DFT results

Within WC, Ti2ZnN MAX phase (+2% biaxial strain in (0001), no Poisson relaxation) is found to have a DOS within ~0.2 eV of EF of 0.501 states/eV per atom.
RuAg4 (space group R-3m) was studied in DFT (r2SCAN), where its DOS within ~0.2 eV of EF equals 0.497 states/eV per atom, its spin polarisation near the Fermi level equals -31.78 % and its maximum spin magnetic moment on a single atom equals 1.388 Bohr magnetons.
CaMn2As2 (space group P-3m1) (biaxially strained by +2% in the (0001) plane) was studied in TM (remark: not the ground state), where its DOS within ~0.2 eV of EF equals 0.722 states/eV per atom, its spin polarisation near the Fermi level equals -21.13 % and its maximum spin magnetic moment on a single atom equals 2.795 Bohr magnetons.
Within hybrid DFT (HSE06), Mg2NiPd (space group Fm-3m) is found to have a DOS within ~0.2 eV of EF of 0.419 states/eV per atom and a mean Fermi speed of 7.114 10⁵ m/s.
Within r2SCAN+SOC, cubic BaFeO3 (space group Pm-3m) (P = 3 GPa) is found to have a DOS within ~0.2 eV of EF of 0.145 states/eV per atom, a maximum spin magnetic moment on a single atom of 3.430 Bohr magnetons and a largest absolute orbital contribution to an atom's magnetic moment of 0.015 Bohr magnetons.
Within SOGGA, MoCu2Ni (space group P4/mmm) (using the MoRu2Ni cell parameters) is found to have a DOS within ~0.2 eV of EF of 1.147 states/eV per atom, a mean Fermi speed of 2.194 10⁵ m/s, a spin polarisation near the Fermi level of -31.04 % and a maximum spin magnetic moment on a single atom of 1.160 Bohr magnetons.
Within hybrid DFT (HSE06), Sr2Ag2Al (space group Immm) is found to have a DOS within ~0.2 eV of EF of 0.432 states/eV per atom, a GH of 15.87 GPa, a Young's modulus (Voigt–Reuss–Hill average) of 41.66 GPa, a ν_VRH of 0.312, an aggregate compressional wave velocity VP of 3.418 km/s and an isotropic aggregate VS of 1.785 km/s.
TaO (space group R-3m) (on the lattice of VO) was studied in rev-vdW-DF2, where its DOS within ~0.2 eV of EF equals 0.339 states/eV per atom and its mean Fermi speed equals 9.682 10⁵ m/s.
L12 Pt3Sn (space group Pm-3m) was studied in rVV10, where its DOS within ~0.2 eV of EF equals 0.333 states/eV per atom and its mean Fermi speed equals 2.806 10⁵ m/s.
IrAu3 (space group I4/mmm) (using the IrPt3 cell parameters) was studied in LDA+SOC, where its DOS within ~0.2 eV of EF equals 0.788 states/eV per atom and its mean Fermi speed equals 2.886 10⁵ m/s.
TiSe (space group P-6m2) was studied in hybrid DFT (HSE06), where its DOS within ~0.2 eV of EF equals 0.119 states/eV per atom.
Lu2N (space group P-3m1) was studied in MS-B86bl, where its DOS within ~0.2 eV of EF equals 0.900 states/eV per atom and its mean Fermi speed equals 2.763 10⁵ m/s.
La2Rh3Ge (space group R-3m) (biaxially strained by -1.5% in the (0001) plane) was studied in WC, where its DOS within ~0.2 eV of EF equals 0.538 states/eV per atom.
CaCdAgIn (space group F-43m) was studied in LDA (VWN), where its DOS within ~0.2 eV of EF equals 0.348 states/eV per atom and its mean Fermi speed equals 8.852 10⁵ m/s.
ScGe2 (space group Cmcm) (+2% biaxial strain in (001), no Poisson relaxation) was studied in hybrid DFT (HSE06), where its DOS within ~0.2 eV of EF equals 0.372 states/eV per atom, its strain energy equals 8.604 meV/atom and its average in-plane normal stress (+ tensile, − compressive) equals 3.612 GPa.
SrPdRuGe2 (space group I-4m2) (on the lattice of SrNiRuGe2) was studied in AM05, where its DOS within ~0.2 eV of EF equals 0.340 states/eV per atom.